Calculated properties

Compound  Symmetry  Case  Functional  Remark  Result
KTbP4O12  P2_1, monoclinic  -  r²SCAN  signs depend on the cell's orientation  optical-phonon contribution to the Pockels tensor element r43 -0.58 pm/V; optical-phonon contribution to the Pockels tensor element r32 -0.45 pm/V; optical-phonon contribution to the Pockels tensor element r22 -0.54 pm/V; optical-phonon contribution to the Pockels tensor element r41 0.10 pm/V; optical-phonon contribution to the Pockels tensor element r12 -0.09 pm/V; optical-phonon contribution to the Pockels tensor element r52 0.04 pm/V
AuO  C2/c  electrons  r²SCAN + SOC  The undoped crystal's own electrons and holes change the coefficient by 10 μV/K or more up to 10²¹ per cm³ at 300 K, up to 10²¹ at 600 K and up to 10²¹ at 900 K, and the second set's often at heavier doping and lower temperature too. Those values hang on the overlap, and on giving electrons and holes the same relaxation time. r2SCAN can close a real gap. HSE06 gives these bands a gap of 0.08 eV  thermopower S with 1e+18 carriers/cm³ at 600 K -5 μV K⁻¹; thermopower S with 1e+19 carriers/cm³ at 600 K -5 μV K⁻¹; thermopower S with 1e+20 carriers/cm³ at 600 K -10 μV K⁻¹; thermopower S with 1e+21 carriers/cm³ at 600 K -49 μV K⁻¹